{"formula": "Pb5STe2Se2", "sg": "Imm2", "xc": "r2SCAN", "hole mass (harmonic mean over directions) [m_e]": 0.135}
{"formula": "CsCuCdSeS", "sg": "C2/m", "xc": "r2SCAN", "hole mass (harmonic mean over directions) [m_e]": 1.378, "shear modulus (Hill average) [GPa]": 7.65, "Young's modulus (Hill average) [GPa]": 20.50, "Poisson's ratio (Hill average)": 0.339, "longitudinal speed of sound in a polycrystal [km/s]": 2.549, "transverse speed of sound in a polycrystal [km/s]": 1.257}
{"formula": "RbNa2As", "sg": "Pmmn", "xc": "HSE06", "remark": "doubtful", "hole mass (harmonic mean over directions) [m_e]": 1.067}
{"formula": "Cd2SiGeO6", "sg": "R3", "xc": "AM05", "remark": "doubtful", "hole mass (harmonic mean over directions) [m_e]": 2.277}
{"formula": "CsRb2Au3SbAs", "sg": "R3m", "xc": "r2SCAN", "hole mass (harmonic mean over directions) [m_e]": 0.564, "shear modulus (Hill average) [GPa]": 8.67, "Young's modulus (Hill average) [GPa]": 22.75, "energy of mixing from CsRb2Au3As2 and CsRb2Au3Sb2 in the R-3m structure [meV/atom]": 1.700, "Poisson's ratio (Hill average)": 0.313, "longitudinal speed of sound in a polycrystal [km/s]": 2.156}
{"formula": "Ag2SiSTe2", "sg": "Cmc21", "xc": "PBEsol", "hole mass (harmonic mean over directions) [m_e]": 0.532}
{"formula": "Ga2TeS", "sg": "P-3m1", "case": "two-dimensional crystal, 1 ML", "xc": "rev-vdW-DF2", "hole mass (harmonic mean over directions) [m_e]": 0.176}
{"formula": "Rb2CaZn2S4", "sg": "C2/m", "xc": "mBEEF", "hole mass (harmonic mean over directions) [m_e]": 1.164}
{"formula": "SrPbHf2O6", "sg": "Cm", "xc": "MGGAC", "hole mass (harmonic mean over directions) [m_e]": 1.652}
{"formula": "K4AgAuBr10", "sg": "P4mm", "xc": "LAK", "hole mass (harmonic mean over directions) [m_e]": 0.374}
{"formula": "Sr2CaI6", "sg": "C2/m", "xc": "r2SCAN+D3(BJ)", "hole mass (harmonic mean over directions) [m_e]": 0.808}
{"formula": "TlInAl2Po4", "sg": "I422", "xc": "HSE06", "remark": "doubtful: the gap is so narrow that the bands may be inverted", "hole mass (harmonic mean over directions) [m_e]": 0.343}